Computed values

| Compound | Symmetry | System | Functional | Remark | Result | observed |
|---|---|---|---|---|---|---|
| ordered In0.25Ga0.75 | I4/mmm | - | v2-sregTM | - | DOS within ~0.2 eV of EF 0.377 states/eV per atom; average vF 14.90 10⁵ m/s | - |
| tetragonal CsReO4 | I41/amd | - | r²SCAN | - | E_form -1.98 eV atom⁻¹ | CsReO4 (Pnma): formation enthalpy -1076 kJ/mol, or -1.859 eV/atom (298 K) |
| CuTeSeCl | P21/c | sheet, 3 layers | HSE06+D3 | - | VBM depth below vacuum 6.06 eV | - |
| K4RhO5 | I4 | neutral Cu interstitial, 30-atom cell, from the pure elements | r²SCAN | - | defect formation energy 0.72 eV | - |
| Mo2 Ta1 W1 | - | slab model of the (010) surface, roughly 9 angstroms thick, using the ordered phase's crystallographic axes, outermost molybdenum atoms replaced by titanium | rMS-RPBEl | - | DOS within ~0.2 eV of EF 1.095 states/eV per atom | - |
| Ca1 Mg2 Pt9 | R-3m | neutral vacancy on the platinum sublattice (V_Pt) (6-fold site), 36 atoms per supercell, pure elements as reference | GGA-PBEsol | doubtful: it relaxed to a cell whose proportions differ from the given one's by over 8% | defect formation energy 1.88 eV | - |
| Fe6GaGe | Amm2 | - | MS-B86bl | - | calculated Eg 0.00 eV | - |
| ordered Ag2Cd0.5Hg0.5SnS2Se2 | P1 | - | r²SCAN | - | energy relative to the composition-weighted average of Ag2CdSnS2Se2 and Ag2HgSnS2Se2 in their C2 forms 0.083 meV/atom | - |
| La3P2 | R-3m | - | GGA-PBEsol | - | bulk modulus B0 36 GPa | - |
| C1 N2 Na2 | C2/m | (100) face, t_film = 11.8 Å | sX-LDA | - | calculated Eg 2.87 eV | - |
| Fe1 Hf1 Mg1 Sc1 | P4mm | (110) face, t_film = 10.8 Å | DFT-LDA | - | calculated Eg 0.00 eV | - |
| Sn3Ge2 | C2 | Sb substituting for Sn (site 1 of 6), 1 in 18 | r²SCAN | - | cell length a 6.242 angstrom; lattice parameter b 31.15 angstrom; unit-cell parameter c 4.429 angstrom; average nearest-neighbor distance at the 4-coordinate dopant site 2.785 angstrom; volume change per atom 0.735 % | - |